Calculated properties

Within B2GP-PLYP-D3(BJ)//ωB97X-D3(BJ), the gas-phase dissociative ionization e⁻ + Hf(SiH3)(NMe2)3 → Hf(SiH3)(NMe2)2 + NMe2⁺ (rearranged) + 2 e⁻ (remark: not checked against measurements) is found to have a thermochemical threshold energy at 0 K of 10.25 eV.